Computed values

HSE06 hybrid DFT run on FeMoV6 (space group Pm-3) finished: volume = 12.9 Å³/atom
GGA-PBEsol run on VTaSi4 (space group P4/mmm), 1 + 1 superlattice finished: energy of formation = -0.50 eV/atom
r2SCAN meta-GGA run on Fe3Hf2As2 (space group R3m) finished: energy of formation = -0.28 eV/atom
HSE06+D3(BJ) run on germanium(IV) sulfide (space group P4_2/nmc) finished: onset of strong absorption (10 per μm) = 4.387 eV, reflectance at 589 nm = 18.57 %, refractive index at 589 nm = 2.515, extinction coefficient at 589 nm = 0.000, refractive index at 193 nm = 3.133, extinction coefficient at 193 nm = 2.134; vs measured: GeS2 (amorphous): refractive index = 2.2 (at 589 nm)
BEEF-vdW run on TaLuS4 (space group P2/m) finished: theoretical band gap = 0.32 eV
HSE06 hybrid DFT run on Y6Ga2CN (space group P4/mmm), 1 + 1 superlattice finished: density of states within about 0.4 eV of the Fermi level = 0.250 states/eV per atom
r2SCAN meta-GGA run on Ni2RuFeV2Hf2 (space group Pmm2), 1 + 1 superlattice finished: density of states within about 0.4 eV of the Fermi level = 0.942 states/eV per atom
HISS+SOC run on lutetium oxybromide, 2D slab, two layers, parallel, Br over Br finished: theoretical band gap = 5.40 eV
WC run on Co2Mn2TiZr (space group Imm2), 1 + 1 superlattice (remark: doubtful: it includes the strain energy of another functional's geometry) finished: energy of formation = -0.29 eV/atom
HSE06+D3(BJ) run on InSb2Se, 2D slab finished: theoretical band gap = 0.00 eV
GGA-PBEsol run on LiLuPdGe (space group F-43m) finished: bulk modulus = 103 GPa
HSE06 hybrid DFT run on Ni6PtMn (space group P4/mmm), 1 + 1 superlattice finished: net moment = 1.18 μB/atom
GGA-PBEsol run on Cu3C (space group R-3c) finished: volume = 10.9 Å³/atom
OFR2 run on Co4NbMn (space group F-43m), 1 + 1 superlattice finished: density of states within about 0.4 eV of the Fermi level = 1.069 states/eV per atom, spin polarisation near the Fermi level = -50.79 %, largest spin moment on one atom = 3.485 μB
SevenNet-l3i5 (machine-learned potential) run on Sc4ZrTiO2 (space group P-6m2), 1 + 1 superlattice (remark: doubtful: it relaxed to a cell whose proportions differ from the given one's by over 8%) finished: bulk modulus = 170 GPa
DFT-LDA run on Al2PtIr (space group Fm-3m), 1 + 1 superlattice finished: density of states within about 0.4 eV of the Fermi level = 0.534 states/eV per atom
r2SCAN meta-GGA run on Ag2BaSbAs (space group I4mm), 3 + 3 superlattice finished: density = 7.116 g/cm³, mean distance to the nearest neighbour = 2.908 Å, lattice constant a = 4.666 Å, lattice constant c = 35.35 Å, mean distance from Sb to its 5 nearest neighbours = 2.874 Å, mean distance from As to its 5 nearest neighbours = 2.724 Å
r2SCAN meta-GGA run on Fe3CuBi2Sb2Te4 (space group P1), 2 + 2 superlattice (remark: not the ground state) finished: theoretical band gap = 0.00 eV
GGA-PBEsol run on VTiN2 (space group R-3m), 2 + 2 superlattice finished: volume = 8.9 Å³/atom
r2SCAN+D3(BJ) run on ScHBr2 (space group P6_3/mmc) finished: energy of formation = -1.68 eV/atom
GGA-PBEsol run on ScInN2 (space group Pmn21), 2 + 2 superlattice finished: mean electron mass = 0.34 m_e
r2SCAN meta-GGA run on FeVNb (space group Pmmn), 2 + 2 superlattice finished: elastic Debye temperature = 442.7 K
HSE06+D3 run on Te2Se, sheet, two layers, parallel, Te over Te (remark: doubtful: a label or description may not fit the structure that was computed) finished: theoretical band gap = 0.68 eV
GGA-PBEsol run on CuBaSeF (space group P4/nmm) finished: volume = 19.6 Å³/atom
MACE-MPA-0 (machine-learned potential) run on In2CaBa2Sb4 (space group C2/m) finished: shear modulus (Hill average) = 12.00 GPa, Young's modulus (Hill average) = 31.57 GPa, Poisson's ratio (Hill average) = 0.315, longitudinal speed of sound in a polycrystal = 2.845 km/s, transverse speed of sound in a polycrystal = 1.478 km/s, elastic Debye temperature = 151.1 K
HSE06 hybrid DFT run on Sn2MgCaO6 (space group C2/m), 2 + 2 superlattice finished: energy of formation = -2.11 eV/atom
MS1 run on CdZnRu4Y6 (space group P4/mmm), 1 + 1 superlattice finished: theoretical band gap = 0.00 eV
r2SCAN meta-GGA run on TiZrHf2C2Si2 (space group P1), 2 + 2 superlattice finished: energy of formation = -0.84 eV/atom
GGA-PBEsol run on Au4Pd4PtBa3 (space group C2/m), 1 + 1 superlattice finished: energy of formation = -0.59 eV/atom
r2SCAN+D3(BJ) run on SnCu3 (space group I4/mmm) finished: density of states within about 0.4 eV of the Fermi level = 0.236 states/eV per atom
SevenNet-0 (machine-learned potential) run on Mg2CdTi (space group P4/mmm) finished: bulk modulus = 53 GPa
r2SCAN+D3(BJ) run on NiO2, sheet, two layers, turned 180°, O over Ni finished: ionization energy = 8.54 eV